First-principles data

* MnCrTi(PO4)3 (space group R3c): r2SCAN+U free path beyond which half of the heat is carried at 300 K by the Boltzmann equation in r2SCAN+U 33.1 nm, share of the heat-carrying phonons' scattering that is by four-phonon collisions at 300 K by the Boltzmann equation in r2SCAN+U 19.0 %
* YMoO3 (space group Pnma): r2SCAN+U free path beyond which half of the heat is carried at 300 K by the Boltzmann equation in r2SCAN+U 2.8 nm, share of the heat-carrying phonons' scattering that is by four-phonon collisions at 300 K by the Boltzmann equation in r2SCAN+U 28.0 %
* CuNiMnO4 (space group Imma): r2SCAN+U free path beyond which half of the heat is carried at 300 K by the Boltzmann equation in r2SCAN+U 30.2 nm, share of the heat-carrying phonons' scattering that is by four-phonon collisions at 300 K by the Boltzmann equation in r2SCAN+U 7.0 %
* VO (space group Pmmn): r2SCAN+U free path beyond which half of the heat is carried at 300 K by the Boltzmann equation in r2SCAN+U 76.1 nm, share of the heat-carrying phonons' scattering that is by four-phonon collisions at 300 K by the Boltzmann equation in r2SCAN+U 6.2 %, rise in the lattice thermal conductivity in r2SCAN+U at 300 K with one isotope of each element 0.07 %
* Ni34Re3O40 (space group I4/mmm): r2SCAN+U free path beyond which half of the heat is carried at 300 K by the Boltzmann equation in r2SCAN+U 183.3 nm, share of the heat-carrying phonons' scattering that is by four-phonon collisions at 300 K by the Boltzmann equation in r2SCAN+U 5.5 %
* 3R-CuFeO2: r2SCAN+U free path beyond which half of the heat is carried at 300 K by the Boltzmann equation in r2SCAN+U 86.9 nm, share of the heat-carrying phonons' scattering that is by four-phonon collisions at 300 K by the Boltzmann equation in r2SCAN+U 18.5 %
* orthorhombic CaMnO3: r2SCAN+U free path beyond which half of the heat is carried at 300 K by the Boltzmann equation in r2SCAN+U 40.5 nm, share of the heat-carrying phonons' scattering that is by four-phonon collisions at 300 K by the Boltzmann equation in r2SCAN+U 7.0 %
* MgV2O5 (space group Cmcm): r2SCAN+U free path beyond which half of the heat is carried at 300 K by the Boltzmann equation in r2SCAN+U 29.3 nm, share of the heat-carrying phonons' scattering that is by four-phonon collisions at 300 K by the Boltzmann equation in r2SCAN+U 20.0 %
* Gd2TiO5 (space group Pnma): r2SCAN+U free path beyond which half of the heat is carried at 300 K by the Boltzmann equation in r2SCAN+U 74.2 nm, share of the heat-carrying phonons' scattering that is by four-phonon collisions at 300 K by the Boltzmann equation in r2SCAN+U 3.3 %, rise in the lattice thermal conductivity in r2SCAN+U at 300 K with one isotope of each element 0.69 %
* monoclinic NiWO4: r2SCAN+U free path beyond which half of the heat is carried at 300 K by the Boltzmann equation in r2SCAN+U 37.9 nm, share of the heat-carrying phonons' scattering that is by four-phonon collisions at 300 K by the Boltzmann equation in r2SCAN+U 3.5 %, rise in the lattice thermal conductivity in r2SCAN+U at 300 K with one isotope of each element 0.9 %
* pseudobrookite-type CoTi2O5: r2SCAN+U free path beyond which half of the heat is carried at 300 K by the Boltzmann equation in r2SCAN+U 57.4 nm, share of the heat-carrying phonons' scattering that is by four-phonon collisions at 300 K by the Boltzmann equation in r2SCAN+U 7.6 %, share of the lattice thermal conductivity in r2SCAN+U at 300 K that is left in grains of 50 nm 51.9 %
* Mn2GeO4 (space group Pnma): r2SCAN+U free path beyond which half of the heat is carried at 300 K by the Boltzmann equation in r2SCAN+U 25.6 nm, share of the heat-carrying phonons' scattering that is by four-phonon collisions at 300 K by the Boltzmann equation in r2SCAN+U 10.0 %
* NaMn(CO3)2 (space group P-1): r2SCAN+U free path beyond which half of the heat is carried at 300 K by the Boltzmann equation in r2SCAN+U 13.1 nm, share of the heat-carrying phonons' scattering that is by four-phonon collisions at 300 K by the Boltzmann equation in r2SCAN+U 13.0 %
* MnSiO3 (space group P21/c): r2SCAN+U free path beyond which half of the heat is carried at 300 K by the Boltzmann equation in r2SCAN+U 17.5 nm, share of the heat-carrying phonons' scattering that is by four-phonon collisions at 300 K by the Boltzmann equation in r2SCAN+U 11.1 %
* Cs3Mn3V4O16 (space group P-1): r2SCAN+U free path beyond which half of the heat is carried at 300 K by the Boltzmann equation in r2SCAN+U 2.1 nm, share of the heat-carrying phonons' scattering that is by four-phonon collisions at 300 K by the Boltzmann equation in r2SCAN+U 20.5 %
* MoSi2O6 (space group C2/c): r2SCAN+U free path beyond which half of the heat is carried at 300 K by the Boltzmann equation in r2SCAN+U 10.0 nm, share of the heat-carrying phonons' scattering that is by four-phonon collisions at 300 K by the Boltzmann equation in r2SCAN+U 14.2 %
* Fe8O9 (space group P-1): r2SCAN+U free path beyond which half of the heat is carried at 300 K by the Boltzmann equation in r2SCAN+U 30.2 nm, share of the heat-carrying phonons' scattering that is by four-phonon collisions at 300 K by the Boltzmann equation in r2SCAN+U 5.1 %
* CuWO3F2 (space group P21/m): r2SCAN+U free path beyond which half of the heat is carried at 300 K by the Boltzmann equation in r2SCAN+U 6.6 nm, share of the heat-carrying phonons' scattering that is by four-phonon collisions at 300 K by the Boltzmann equation in r2SCAN+U 17.3 %
* CrVMoO7 (space group P-1): r2SCAN+U free path beyond which half of the heat is carried at 300 K by the Boltzmann equation in r2SCAN+U 6.0 nm, share of the heat-carrying phonons' scattering that is by four-phonon collisions at 300 K by the Boltzmann equation in r2SCAN+U 28.9 %, share of the lattice thermal conductivity in r2SCAN+U at 300 K that is left in grains of 50 nm 79.8 %
* MnCrF5 (space group C2/c): r2SCAN+U free path beyond which half of the heat is carried at 300 K by the Boltzmann equation in r2SCAN+U 1.7 nm, share of the heat-carrying phonons' scattering that is by four-phonon collisions at 300 K by the Boltzmann equation in r2SCAN+U 27.0 %
* Y2NiMnO6 (space group P21/c): r2SCAN+U free path beyond which half of the heat is carried at 300 K by the Boltzmann equation in r2SCAN+U 51.2 nm, share of the heat-carrying phonons' scattering that is by four-phonon collisions at 300 K by the Boltzmann equation in r2SCAN+U 4.4 %
* Y5Mo2O12 (space group C2): r2SCAN+U free path beyond which half of the heat is carried at 300 K by the Boltzmann equation in r2SCAN+U 10.6 nm, share of the heat-carrying phonons' scattering that is by four-phonon collisions at 300 K by the Boltzmann equation in r2SCAN+U 8.0 %
* Cu2Ta2O7 (space group P-1): r2SCAN+U free path beyond which half of the heat is carried at 300 K by the Boltzmann equation in r2SCAN+U 16.8 nm, share of the heat-carrying phonons' scattering that is by four-phonon collisions at 300 K by the Boltzmann equation in r2SCAN+U 18.5 %, share of the lattice thermal conductivity in r2SCAN+U at 300 K that is left in grains of 50 nm 75.3 %
* alpha-CoV2O6 (space group C2/m): r2SCAN+U free path beyond which half of the heat is carried at 300 K by the Boltzmann equation in r2SCAN+U 7.1 nm, share of the heat-carrying phonons' scattering that is by four-phonon collisions at 300 K by the Boltzmann equation in r2SCAN+U 8.7 %, share of the lattice thermal conductivity in r2SCAN+U at 300 K that is left in grains of 50 nm 76.9 %